Computed values

a-InGaZnO (In:Ga:Zn = 3:1:2), O atom (bonded to 3 In and 1 Zn; 3.99 Å from the defect) at interstitial H (charge -1; as H on metal; nearest metals In at 1.8 Å, Zn at 2.0 Å, Ga at 2.7 Å, In at 2.8 Å and Zn at 2.9 Å)
functional: DFT (r2SCAN)
remark: such values missed their lab check; a learned potential made the glass; usually not the lowest form at this charge; includes a lasting rearrangement of the glass
¹⁷O C_Q: -1.67 MHz
electric field gradient asymmetry parameter: 0.88

the aqueous cleavage of the Si-N bond of Si(NH2)3-N(SiH3)2 (a cluster model of silicon nitride) by HF with H3PO4, 3 further explicit waters, etchant at 1 mol/L, its parts already together, associative path
functional: LC-ωPBE-D3(BJ)/SMD//B3LYP-D4
remark: this method missed its lab check
Gibbs energy of the eighth transition state relative to the separated reactants (Si-F forms, 25 °C): -53.1 kJ/mol
Gibbs energy of the eighth intermediate relative to the separated reactants (adduct, 25 °C): -142.0 kJ/mol
Gibbs energy of the ninth transition state relative to the separated reactants (H transfer, 25 °C): -91.8 kJ/mol
Gibbs energy of the ninth intermediate relative to the separated reactants (adduct, 25 °C): -95.3 kJ/mol
Gibbs energy of the tenth transition state relative to the separated reactants (Si-N breaks, 25 °C): -71.7 kJ/mol